With RPBE, we obtain for Cu2HfIn in Fm-3m (remark: not checked against measurements) a spin-summed Fermi surface area of 23.8 Å⁻², an average Fermi velocity of 7.32 ×10⁵ m/s and a N(EF) of 0.343 states/(eV atom). With PBEsol, we obtain for Cl migration along a Σ3 [1-10](112) symmetric tilt boundary of bcc-Mo (remark: the same calculation in r2SCAN missed its lab check) an energy change on segregation from the lowest-energy site in bulk Mo (negative if energetically favourable) of -0.50 eV. With PBE0-D3(BJ)/SMD//B3LYP-D4 with no outer waters, we obtain for the reaction [Co(H2O)6]²⁺ + C4H5NO4²⁻ ⇌ [Co(C4H5NO4)(H2O)3] + 3 H2O in aqueous solution (ligand, in any protonation state: iminodiacetate) (remark: the same calculation in ωB97M-V/SMD missed its lab check; the method's mean absolute error on like measurements is 8.8 log units) a log10 of the association constant at 25 °C of 21.5. Calculations on the aqueous equilibrium [TeOF4(OH)]⁻ ⇌ [TeO2F4]²⁻ + H⁺ with LC-ωPBE-D3(BJ)/SMD//B3LYP-D4 with no outer waters and a literature proton hydration energy (remark: the same calculation in ωB97M-V/SMD missed its lab check; the method's mean absolute error on like measurements is 4.1 log units) yield a pK_a at 25 °C of 8.9. With r2SCAN+rVV10, we obtain for the reaction Si-N + NH3 → Si-NH2 + H-N of one molecule with one Si-N bond in SiOCN glass (H atomic fraction 11%, model stoichiometry Si40O40N18C10H14) (at one 1.8 Å bond picked for a low transition state, with the attacked Si bonded to 1 O, 2 N and 1 C, and the leaving N to 3 Si at angles of 111° and 131° to the bond, in the product) (remark: the glass is a bond-switching model) a Bader charge on the attacked Si atom of 3.07 e, a net atomic charge of the leaving N from Bader analysis of -1.99 e, a net Bader charge on the reacting molecule's N of -1.63 e and a Bader charge of the transferred hydrogen of 0.45 e. Calculations on the (F_{C} + V_{Si}) complex in 4H-silicon carbide in #186 (4H polytype, charge 0, spin 1/2, on the hexagonal site of C and the quasi-cubic site of Si, about C1 symmetry, nucleus: C with 4 Si at 1.88 to 1.90 Å, 2.93 Å from the atom with the most spin) with r2SCAN on HSE06 geometries (remark: in a test radical the isotropic part was over 25% off the all-electron value) yield an A_iso(¹³C) of 18.0 MHz and a dipolar ¹³C hyperfine coupling constant T (A∥ = a_iso + 2T) of 5.95 MHz. Calculations on the CH3 adsorbate on a Si/Ti-terminated (131) slab of C54-type TiSi2 (bulk axes a < b < c) with r2SCAN+rVV10//rev-vdW-DF2 (remark: the same calculation in rev-vdW-DF2 missed its lab check) yield an adsorption energy, with more negative values meaning stronger binding of -2.25 eV and a formation energy relative to CH4(g) and H2(g) of 0.10 eV. With ωB97M-V//ωB97X-D3(BJ), we obtain for the exchange reaction RhF6(g) + AlH3(g) → RhHF5(g) + AlH2F(g) (remark: not checked against measurements; a species has a lower, rearranged form) a molar reaction enthalpy ΔrH at T = 298 K of -261.0 kJ mol⁻¹, a ΔG of reaction at 100 °C and 1 bar of -281.3 kJ mol⁻¹, a ΔG of reaction at 200 °C and 1 bar of -286.4 kJ mol⁻¹, a ΔG of reaction at 300 °C and 1 bar of -291.3 kJ mol⁻¹ and a ΔG of reaction at 400 °C and 1 bar of -296.3 kJ mol⁻¹.